hexagonal Ta6NiGa2 [P-62m] was studied in r2SCAN, where its shortest Ta–Ni bond length equals 2.47 angstrom and its shortest Ta–Ga bond length equals 2.69 angstrom. hexagonal Ca3RhGa3Ge2 [P-62m] was studied in r2SCAN, where its shortest Rh–Ga bond length equals 2.69 angstrom, its shortest Ga–Ge bond length equals 2.73 angstrom and its shortest Ca–Rh bond length equals 2.90 angstrom. rhombohedral K3(B12H12)Cl [R-3m] was studied in r2SCAN, where its shortest B–H bond length equals 1.19 angstrom, its shortest K–H bond length equals 2.85 angstrom and its shortest H–Cl bond length equals 3.13 angstrom. Within r2SCAN, hexagonal Y3WO6(BO3) [P63] is found to have a shortest B–O bond length of 1.37 angstrom, a shortest W–O bond length of 1.87 angstrom and a shortest Y–O bond length of 2.24 angstrom. NaEuCu2F8 [I422] was studied in r2SCAN+U, where its shortest Cu–F bond length equals 1.90 angstrom, its shortest Eu–F bond length equals 2.32 angstrom and its shortest Na–F bond length equals 2.39 angstrom. Within r2SCAN+U+rVV10, NaIn2VCl6 [Pnnm] is found to have a shortest V–Cl bond length of 2.37 angstrom, a shortest Na–Cl bond length of 2.66 angstrom and a shortest In–Cl bond length of 3.21 angstrom. tetragonal Ca2PdPt3Al4 [P-4m2] was studied in r2SCAN, where its shortest Pt–Al bond length equals 2.47 angstrom, its shortest Pd–Al bond length equals 2.49 angstrom and its shortest Ca–Pt bond length equals 3.28 angstrom. Within r2SCAN, rhombohedral Li4CuH5 [R-3m] is found to have a shortest Cu–H bond length of 1.91 angstrom and a shortest Li–H bond length of 1.98 angstrom. Within r2SCAN, monoclinic Y3Au2Zn4 [C2/m] is found to have a shortest Zn–Zn distance of 2.50 angstrom, a shortest Au–Zn bond length of 2.61 angstrom and a shortest Y–Au bond length of 3.08 angstrom. orthorhombic CaZnIn [Pnma] was studied in r2SCAN, where its shortest Zn–In bond length equals 2.72 angstrom and its shortest Ca–Zn bond length equals 3.22 angstrom. Within r2SCAN, orthorhombic La2OSe2 [Ibam] is found to have a shortest La–O bond length of 2.39 angstrom and a shortest La–Se bond length of 3.04 angstrom. Within r2SCAN, monoclinic Mg2Pd4Al3 [C2/m] is found to have a shortest Pd–Al bond length of 2.51 angstrom and a shortest Mg–Pd bond length of 2.68 angstrom. Zr6PtBi [Pm-3] was studied in r2SCAN, where its shortest Zr–Zr distance equals 2.66 angstrom, its shortest Zr–Pt bond length equals 3.08 angstrom and its shortest Zr–Bi bond length equals 3.13 angstrom. cubic Sm3Ga [Pm-3m] was studied in r2SCAN, where its shortest Sm–Ga bond length equals 3.38 angstrom and its shortest Sm–Sm distance equals 3.38 angstrom. tetragonal V2Mo3Ru [I41/amd] was studied in r2SCAN, where its shortest Mo–Mo distance equals 2.63 angstrom, its shortest V–Mo bond length equals 2.64 angstrom and its shortest V–Ru bond length equals 2.66 angstrom. Within r2SCAN+rVV10, monoclinic ZnSnSbAs [Cc] is found to have a shortest Zn–As bond length of 2.45 angstrom, a shortest Sn–As bond length of 2.63 angstrom and a shortest Zn–Sb bond length of 2.63 angstrom.